WC run on BaSn₃ (space group No. 139) (remark: doubtful: it includes the strain energy of another functional's geometry) finished: E_f = -0.55 eV per atom [experimental value: BaSn3 (P63/mmc): formation enthalpy -194.6 kJ/mol]
GGA-PBEsol run on Ca₂ZrSnP₄ (space group No. 10) finished: E_f = -0.86 eV per atom